compound  space group  system  functional  remark  result
NiTa2O6  C2/m, #12  -  GGA-PBEsol  without LO-TO splitting  maximum zone-center phonon frequency (no LO-TO splitting) 826 cm^-1
YRhNi  Imma  -  r2SCAN+rVV10  -  electronic density of states near the Fermi level (within about 0.2 eV) 0.839 states/eV per atom
In4AlAs4Sb  R3m  +2.25% shear strain between [1-100] and [11-20]  HSE  -  computed E_g 0.44 eV
zincblende BeSe  F-43m, #216  -  PET-OMAD-S (machine-learned potential)  -  average κ_L at room temperature 110.6 W/mK; average κ_L at room temperature (isotopically pure) 246.1 W/mK
VTa3  P4/mmm  on the lattice of VW3  WC  -  electronic density of states near the Fermi level (within about 0.2 eV) 1.374 states/eV per atom; Fermi-surface average of v_F 4.846 10⁵ m/s
Mn2As  P4/nmm, #129  +3% strain along [100], no Poisson relaxation  PBEsol+DMFT  -  maximum long-time d-shell magnetic moment in the paramagnetic phase 3.731 Bohr magnetons; largest unscreened (instantaneous) d-shell local moment 3.845 Bohr magnetons
CaMgS2O8  R-3, #148  -  GGA-PBEsol  -  arithmetic mean of the Voigt and Reuss shear moduli 35.90 GPa; isotropic Young's modulus in the Voigt–Reuss–Hill (VRH) scheme 91.21 GPa; elastic stiffness c11 127.7 GPa; elastic stiffness c12 54.28 GPa; elastic stiffness c13 38.37 GPa
Sr2H4SeS3  Cm, #8  -3% strain along [001], no Poisson relaxation  PBE0  -  computed minimum direct band gap 5.207 eV